Calculated properties

- clean molybdenum (110) surface, MoCl5 adsorbed on a full inhibitor layer of pinacolborane (bound by HBpin → BC6H12O2* + ½ H2; 2.6 per nm²), less one molecule per cell,, simulation cell cross-section 1.54 nm²: r²SCAN+rVV10 shortest Mo–Mo distance between the molecule and the surface 2.67 angstrom, vertical position of the precursor's Mo atom relative to the topmost non-hydrogen atom of the unperturbed layer, positive above -2.4 angstrom, q_Bader of the adsorbed molecule -1.95 e
- B at the Σ9 (221)[1-10] symmetric tilt grain boundary in fcc Cu, interstitial, 5.21 solute atoms/nm²: LAK + Landauer transport (remark: the same calculation in r2SCAN missed its lab check on pure metals' clean boundaries; may not be converged) ΔγGB (specific resistance change from the clean GB) 0.073 fΩ m², RA product 0.328 fΩ m², average electron reflection coefficient 27.1 %, areal Landauer conductance 0.8285 ×10¹⁵ S/m²